We ran LDA on Ti4Co7Ge3Si3 in R3m and found that its electronic DOS in a window of about ±0.4 eV centered on the Fermi energy is 0.751 states/eV per atom.
When Ca substituting for Mg in MgSc2MnO6 in R-3 (1 in 4) is calculated with r²SCAN+rVV10, the net magnetic moment of the simulation cell (spin only) is 12 μB and the maximum atom-resolved spin moment is 2.635 μB.
When a (100) film of FePd2Cu (~8 Å thick ({110} of the parent tetragonal lattice), outermost Cu replaced by Ni) is calculated with r2SCAN, the net magnetization is 1.1 μB/atom.
We ran BEEF-vdW on a chlorine-for-sulfur substitution (4-fold site) in Sc3S4 in P-1 (1 out of 16) and found that its electronic DOS in a window of about ±0.4 eV centered on the Fermi energy is 0.380 states/eV per atom.
When Se substituting for O (site 1 of 5) in β-MgMoO4 in C2/m (1 in 32) is calculated with r2SCAN (remark: doubtful: the cell isn't fully relaxed), the substitution energy is 5.3 eV.
We ran LDA on an aluminum-for-gallium substitution (next to 1 Ga, 1 S and 2 Te) in a sheet of Ga3TeSeS (16.7% Al doping) (remark: doubtful) and found that its conduction band minimum below the vacuum level is 4.2 eV.
When a niobium-for-vanadium substitution in VWMoMn in F-43m (1 out of 8) is calculated with r2SCAN, the substitution energy is 0.3 eV.
We ran HSE06 on the (001) surface of CsO4Br in I41/amd (18.5 Å thick film) and found that its computed energy gap is 5.8 eV.
When the (110) surface of UAs in Pm-3m (14.6 Å film) is calculated with MS1, the net magnetization is 1.4 μB/atom.
We ran DD-r²SCANH on a tellurium-for-bromine substitution in Rb2CdCl2Br2 in I4/mmm (1 out of 10) and found that its computed energy of the lowest unoccupied state relative to the highest occupied state is 3.056 eV, its net magnetic moment of the simulation cell (spin only) is 1 μB and its maximum atom-resolved spin moment is 0.608 μB.
We ran PBEsol on the (10-10) surface of Nb2CrFe3 in P63/mmc (12.5 Å thick film) and found that its electronic DOS in a window of about ±0.2 eV centered on the Fermi energy is 1.460 states/eV per atom, its degree of spin polarisation around E_F is -11.65 % and its maximum atom-resolved spin moment is 1.883 μB.
When the (11-20) surface of Co2Pt2Ni3 in R3m (5.2 Å thick film) is calculated with PBEsol (remark: doubtful: the cell isn't fully relaxed), the electronic DOS in a window of about ±0.2 eV centered on the Fermi energy is 1.330 states/eV per atom, the degree of spin polarisation around E_F is -72.90 % and the maximum atom-resolved spin moment is 2.023 μB.